dimerized Si(100) (2×1) with a single H chemisorbed on every dimer atom, one impact of a neutral 25 eV H atom, incident along the normal, on a line that passes 1.92 Å from Si 1.2 Å below the top and 0.14 Å from Si 2.5 Å below the top, slab at 0 K by r2SCAN molecular dynamics (remark: the pseudopotentials make the closest collision's repulsion too low; one trajectory, not a mean) => kinetic energy of the retained atoms at the end of the 109 fs run 2.59 eV, ΔE_pot(t_end = 109 fs) 2.09 eV, E_diss (damping into the surrounding solid, end of the 109 fs run) 0.05 eV
free monolayer of h-BN, one impact of a neutral 25 eV Ar atom, incident along the normal, on a line that passes 0.08 Å from N at the top and 1.38 Å from B at the top, slab at 0 K by r2SCAN molecular dynamics (remark: one trajectory, not a mean) => kinetic energy of the retained atoms at the end of the 376 fs run 7.77 eV, ΔE_pot(t_end = 376 fs) 7.02 eV, E_diss (damping into the surrounding solid, end of the 376 fs run) 7.81 eV
Cl-terminated Si0.5Ge0.5(100)-(2×1) (one Cl per dimer atom), one impact of a neutral 35 eV Ar atom, incident along the normal, aimed at a point 0.1 Å from the highest atom, which is Cl, on a line that passes 0.10 Å from Cl 2.0 Å above the top and 0.75 Å from Ge at the top, slab at 0 K by r2SCAN molecular dynamics (remark: one trajectory, not a mean) => kinetic energy of the retained atoms at the end of the 534 fs run 8.83 eV, ΔE_pot(t_end = 534 fs) 15.19 eV, E_diss (damping into the surrounding solid, end of the 534 fs run) 9.66 eV